The band of the Hf-H stretch of HfH bonded to four O (one mode per cell) at the reacting site after the step O-Hf(OMe)3* → O-HfH(OMe)2* + H2C=O (earlier: Hf(OMe)4 monomer binds at O-H and loses OMe as MeOH) on α-cristobalite SiO2(101) with 4.9 single silanols per nm² (1.6 nm² cell) was studied in PBEsol (remark: such values missed their lab check in r2SCAN+rVV10; another conformer than in r2SCAN+rVV10; the product may have lower forms), where its wave number (harmonic) equals 1681 1/cm.